First-principles data

Compound & Space group & Case & Method & E$_{form}$ [eV] \\
\hline
Ti3TaGe2Si6 & C222 & neutral Ge vacancy, 24-atom cell, from the pure elements & DFT-r2SCAN & 2.0 \\
Pd$_3$Au$_4$ & Immm & neutral Pd vacancy defect ($\mathrm{Vac_{Pd}}$) (next to 9 Au and 3 Pd), 35-atom cell, Au-rich & SevenNet-l3i5 (machine-learned potential) & 0.7 \\